Computed values

We ran r2SCAN on Ba4PtP (space group P2/m) (+0.5% biaxial strain in the (010) plane) and found that its minimum optical phonon frequency ω_min at the Γ point (imaginary modes negative) is 45.89 cm⁻¹.
When Si4C3Ge (space group I-42m) (at 7.5 GPa) is calculated with r2SCAN, the minimum optical phonon frequency ω_min at the Γ point (imaginary modes negative) is 224.7 cm⁻¹.